Calculated properties

gas-phase dissociative ionization e⁻ + Cu(Me-amd)2 → Cu(Me-amd)⁺ + Me-amd + 2 e⁻, Me-amd: N,N'-dimethylacetamidinato; ωB97M-V//ωB97X-D3(BJ) (remark: not checked against measurements); thermochemical threshold energy at 0 K: 9.60 eV
monoclinic HfO₂ in P2₁/c, No. 14, F_O–Ti_Hf, charge 0, spin 1/2, on the O site with 3 Hf at a mean 2.08 Å, about C1 symmetry, nucleus: Ti with 6 O at 2.00 to 2.32 Å and 1 F at 2.21 Å, part of the defect and with the most spin; PBEsol on HSE06 geometries (remark: not checked against measurements; the sign means little, as η is near 1); quadrupole coupling eQVzz/h of ⁴⁷Ti: -45.2 MHz